When the reaction PH3(g) + H* → PH2* + H2(g) (exchange with a surface group; the two bonds swap partners) at a surface Si atom on H-covered Si(001)-2×1, strained by −3.0% in its plane (2.22 nm² cell) is calculated with rev-vdW-DF2//r²SCAN+rVV10 (remark: not checked against measurements), the activation barrier (from the adsorbed state) is 2.01 eV, the transition-state energy (relative to the separated reactants) is 1.85 eV, the reverse barrier (from the adsorbed products) is 2.17 eV and the overall barrier (largest rise from any state to a later one, desorption included) is 2.01 eV.
When the etch step (*O)2SiF2 + H(g) → (*O)SiHF2 + *O• (H• breaking the Si-O back bond, from the Si side; once the site has reacted with 1 HF) on silanol-terminated alpha-cristobalite SiO2 (101) surface, 4.9 OH nm⁻², all single silanols (cell area 1.63 nm²) is calculated with rev-vdW-DF2//r²SCAN+rVV10 (remark: r2SCAN+rVV10 missed its lab check on barriers; semilocal DFT tends to lower or remove radicals' barriers), the activation barrier (from the adsorbed state) is 1.82 eV, the transition-state energy (relative to the separated reactants) is 1.75 eV, the reverse barrier is 0.21 eV and the overall barrier (largest rise from any state to a later one) is 1.82 eV.